| Formula | Space group | Functional | Remark | Result |
|---|---|---|---|---|
| MgGe4Se5 | C2/m | PBEsol | - | hole effective mass m$_{h}$* harmonically averaged over directions 0.089 mₑ; G$_{Hill}$ 43.20 GPa; Young's modulus (Voigt–Reuss–Hill average) 106.2 GPa; Poisson's ratio (Voigt–Reuss–Hill average) 0.229; longitudinal sound velocity v$_{l}$ (polycrystalline) 4.728 km s⁻¹ |
| NaAgGa2S2Te2 | C2 | PBEsol | - | hole effective mass m$_{h}$* harmonically averaged over directions 0.298 mₑ |
| MgZn$_{5}$CdSe$_{7}$ | Cm | r2SCAN+rVV10 | - | hole effective mass m$_{h}$* harmonically averaged over directions 0.367 mₑ |
| V$_{2}$CdCl$_{6}$ | C2/m | r2SCAN+D3(BJ) | not the ground state; doubtful | hole effective mass m$_{h}$* harmonically averaged over directions 5.489 mₑ |
| Al$_{4}$O$_{4}$I$_{3}$Br | Cm | r2SCAN+D3(BJ) | - | hole effective mass m$_{h}$* harmonically averaged over directions 0.450 mₑ |
| KTl$_{2}$NbSe$_{4}$ | I$\bar{4}$2m | PBEsol | - | hole effective mass m$_{h}$* harmonically averaged over directions 0.478 mₑ; G$_{Hill}$ 5.15 GPa; Young's modulus (Voigt–Reuss–Hill average) 14.30 GPa; elastic stiffness coefficient c$_{11}$ 53.45 GPa; elastic stiffness coefficient c$_{12}$ 9.87 GPa |
| SrCa$_{2}$O$_{3}$ | P$\bar{3}$m1 | v2-sregTM | - | hole effective mass m$_{h}$* harmonically averaged over directions 0.861 mₑ |
| Be$_{2}$Ge$_{2}$P$_{3}$As | C2 | r2SCAN | - | hole effective mass m$_{h}$* harmonically averaged over directions 0.259 mₑ |